{"formula": "SrPd3P2", "sg": "C2/m", "case": "(001) surface", "xc": "BEEF-vdW, on RPBE's structures", "adsorption energy of H by BEEF-vdW [eV]": -0.15}